First-principles data

Ba2RuO2Se2 in #12, (20-1) surface plane, top layer Ba, then O; DFT-r2SCAN; surface energy: 0.64 J/m²
In2S3 in R-3c, O on S's site; r²SCAN with HSE06 band edges (remark: further charges may be stable); transition level above valence band (+4/0): 0.38 eV; transition level below conduction band (+4/0): 1.01 eV
filled skutterudite PrRu4Sb12, (211) surface plane, top layer Sb, then PrRu2 and, on the other side, top layer Sb, then Sb and Sb; DFT-r2SCAN; mean surface energy: 1.11 J/m²; mean tensile surface stress averaged over directions: 0.3 N/m
intermetallic ZrCu2Zn in #225, (111) surface plane, top layer half a layer of Zn, then Cu; DFT-r2SCAN; surface energy: 1.88 J/m²
Ca3Ga2N4 in C2/c, (100) surface, ending in half a plane of Ca over CaN; DFT-r2SCAN; surface energy: 1.12 J/m²
Ruddlesden-Popper Ca3Ti2O7, N incorporated on the O sublattice, site multiplicity 8, Wyckoff letter b, coordinates 0.08, 0.04, 0.24; DFT-HSE06 (remark: further charges may be stable); transition level above valence band (+3/-1): 2.03 eV; transition level below conduction band (+3/-1): 2.03 eV
Ca2MgAl2Si3O12 in #2, (010) surface plane, top layer 2 O, then MgAlO2; DFT-r2SCAN; surface energy: 1.13 J/m²
monoclinic zirconia, F incorporated on the O sublattice; DFT-HSE06 (remark: shallow levels aren't counted); highest stable charge: 1 e; lowest stable charge: 0 e
ordered ZnSe0.25S0.75 in #215, interstitial S; r²SCAN with HSE06 band edges; emission width at 300 K (electron capture at charge +1): 0.36 eV
ScGeSbO6 in P42nm, N on O's site, site 4c at 0.18 0.18 0.49, in the growth that favours it most; r²SCAN with HSE06 band edges; formation energy with Fermi level at valence band top (charge +1): 4.27 eV; formation energy with Fermi level at valence band top (charge 0): 3.67 eV; formation energy with Fermi level at valence band top (charge -1): 5.81 eV
Sr2CuFeO3S in #129, (101) surface plane, top layer O, then Fe; DFT-r2SCAN; moment within spheres of topmost atoms (Fe): 3.53 μB
LuTeCl in #59; r²SCAN+rVV10; calculated layer band gap: 1.49 eV; calculated layer least direct gap: 1.85 eV; calculated layer band gap with spin-orbit coupling: 1.41 eV
MgCd2Se2S in #36, In incorporated on the Cd sublattice; DFT-HSE06 (remark: further charges may be stable); transition level above valence band (+1/0): 2.43 eV; transition level below conduction band (+1/0): 0.04 eV
strontium magnesium nitride SrMg2N2 in #164, vacancy on the Mg sublattice, in the growth limit that most favours this defect; r²SCAN with HSE06 band edges; formation energy with Fermi level at valence band top (charge +1): 3.28 eV; formation energy with Fermi level at valence band top (charge -1): 4.01 eV; formation energy with Fermi level at valence band top (charge -2): 4.95 eV
monoclinic barium bismuthate in #12, (20-1) surface plane, top layer half a layer of Bi, then O; DFT-r2SCAN; surface energy: 0.82 J/m²
Ga7BN8 in #8, (010) surface plane, top layer N, then Ga4N2, from the bulk band edges; DFT-HSE06; ionization potential: 6.10 eV